Calculated properties

r²SCAN on HSE06 geometries gives substitutional lanthanum on the zirconium site neighboring a hydrogen interstitial defect in monoclinic ZrO$_{2}$ (charge -1, spin 1/2, about C1 symmetry, nucleus: Zr with 7 O at 2.04 to 2.26 Å, 3.34 Å from the atom with the most spin) (remark: not checked against measurements; this charge is never the stable one) a C$_{Q}$(⁹¹Zr) of -26.0 MHz. DFT-HSE06 gives C on O's site next to Sc on Hf's site in HfZrO4 (Pc) (polar orthorhombic phase, Hf and Zr in alternate (001) planes, charge +2, spin 1/2, on the O site with 1 Hf and 2 Zr at a mean 2.11 Å, about C1 symmetry, nucleus: Zr with 6 O at 2.02 to 2.35 Å and 1 C at 2.22 Å, 2.22 Å from the atom with the most spin) a C$_{Q}$(⁹¹Zr) of 70.3 MHz, an asymmetry parameter η of 0.83, a spin-up minus spin-down electron count in the atom's Voronoi cell of 0.100 electrons, an integrated s spin density inside the atomic PAW sphere of 0.009 electrons, an atomic p spin population ρ$_{p}$ (PAW sphere) of 0.004 electrons and a d-projected spin magnetization within the atom's PAW sphere of 0.076 electrons. PBEsol on HSE06 geometries predicts that substitutional zirconium on the hafnium site neighboring the oxygen vacancy in monoclinic HfO$_{2}$ (P2$_{1}$/c, monoclinic) (charge +1, spin 1/2, on the O site with 3 Hf at a mean 2.08 Å, about C1 symmetry, nucleus: Zr with 6 O at 2.03 to 2.24 Å, part of the defect and with the most spin) has a C$_{Q}$(⁹¹Zr) of -55.2 MHz and a spin-up minus spin-down electron count in the atom's Voronoi cell of 0.279 electrons. DD-PBE0 on HSE06 geometries gives substitutional nitrogen on the oxygen site neighboring substitutional nitrogen on the oxygen site in zircon (ZrSiO$_{4}$) (charge -1, spin 1/2, about C1 symmetry, nucleus: Zr with 7 O at 2.12 to 2.35 Å and 1 N at 2.19 Å, 4.77 Å from the atom with the most spin) (remark: this charge is never the stable one) a C$_{Q}$(⁹¹Zr) of 20.1 MHz and a spin-up minus spin-down electron count in the atom's Voronoi cell of 0.010 electrons.